Computed values

When C5H5N adsorbed on clean Re(0001) (adsorbed without dissociation, 0.95/nm²) is calculated with vdW-DF2, the shortest adsorbate–surface N–Re distance is 2.29 angstrom.